Calculated properties

## reaction Mo(C6H6)2* → Mo(cyclo[CCHCHCHCHCH])(C6H6)* + H* on Mo(110) precovered with 11.4 O per nm², 1.75 nm² of surface per periodic cell
harmonic transition-state theory on r²SCAN+rVV10//rev-vdW-DF2 results
remark: the same calculation in rev-vdW-DF2 missed its lab check on clean surfaces' barriers; includes a transfer of charge that depends on the cell, and is probably overstated; the layer has a lower arrangement that the search missed; the barrier may be too high, as the path starts above the reactants' lowest state; the layer rearranges into a higher form than its reference, and a lower one may exist
log10 of the forward rate constant in s⁻¹ (200 °C): 1.3
log10 of the forward rate constant in s⁻¹ (300 °C): 3.3
log10 of the forward rate constant in s⁻¹ (400 °C): 4.7